PET-OMAD-S (machine-learned potential) gives ordered GaAs$_{0.8}$Sb$_{0.2}$ [R3m] a shear modulus (Hill average) of 34.80 GPa, a Young's modulus (Hill average) of 87.00 GPa, an elastic constant C11 of 109.7 GPa, an elastic constant C12 of 33.79 GPa, an elastic constant C13 of 28.56 GPa and an elastic constant C33 of 121.3 GPa.
HSE06 hybrid DFT predicts that YAlSn [P-6m2] has an energy of formation of -0.53 eV/atom.
rVV10 predicts that HfZrNbTe6 [P3m1] (-1.6% biaxial strain in the (0001) plane) has a density of states within about 0.2 eV of the Fermi level of 0.498 states/eV per atom, an energy relative to the unstrained cell of 3.677 meV/atom and a mean in-plane stress, positive in tension of -1.182 GPa.
HISS gives SrPtWO$_6$ [P312] (with the lattice vectors of BaPtWO$_6$) a calculated band gap of 4.16 eV.
AM05 gives Nb$_4$WC$_2$N$_3$ [P$\bar{6}$m2] a volume of 10.6 Å³/atom.
r2SCAN meta-GGA gives Ba$_2$Co$_3$IrAs$_4$ [C222] a density of 7.782 g/cm³, a mean distance to the nearest neighbour of 2.524 Å, a lattice constant a of 5.615 Å, a lattice constant b of 12.65 Å, a lattice constant c of 5.669 Å and a mean distance from Ir to its 4 nearest neighbours of 2.417 Å.
DFT (PBEsol) predicts that MgHgZn$_2$Te$_4$ [R3m] (remark: doubtful) has a mean lattice thermal conductivity at 300 K of 2.005 W/(m K) and a mean lattice thermal conductivity at 300 K with a single isotope of each element of 2.038 W/(m K).
PBEsol+SOC gives RaMgBiH [P3m1] a calculated band gap of 0.90 eV.
DFT-LDA predicts that Si$_2$CGe [P3m1] (ε$_{biax}$ = +1.6% in the (0001) plane) has a volume of 15.0 Å³/atom.
DFT (PBEsol) predicts that LiAgPb$_2$I$_6$ [R3] has a lowest optical phonon at the zone centre (negative if imaginary) of 30.79 cm⁻¹, a mean electronic relative permittivity of 6.489 and a long-wavelength refractive index (mean over directions) of 2.547.
GFN1-xTB (tight binding) gives InGaBAlP$_4$ [Pm] a volume of 20.4 Å³/atom.
DFT (PBEsol) gives Ti$_2$TaAl$_3$ [P2/m] a lattice constant a of 4.939 Å, a lattice constant b of 2.803 Å, a lattice constant c of 6.916 Å, a density of 6.205 g/cm³, a mean distance to the nearest neighbour of 2.786 Å and a β of the conventional cell of 91.68 °.
SevenNet-l3i5 (machine-learned potential) gives YLi$_5$F$_8$ [I$\bar{4}$m2] (remark: without LO-TO splitting) a top optical phonon of 526 cm-1.
HSE06 hybrid DFT predicts that InAlAsP [Pmmn] (remark: doubtful: the cells may differ in a second way, such as a distortion that only some of them made, so their differences needn't come from the stated change) has a density of states within about 0.2 eV of the Fermi level of 0.362 states/eV per atom.
r2SCAN meta-GGA predicts that ScRhNiIn [F-43m] has a lowest optical phonon at the zone centre (negative if imaginary) of 134.3 cm⁻¹.
r2SCAN meta-GGA predicts that Sr$_2$CoPdN [P4/mmm] has a density of states within about 0.4 eV of the Fermi level of 0.415 states/eV per atom.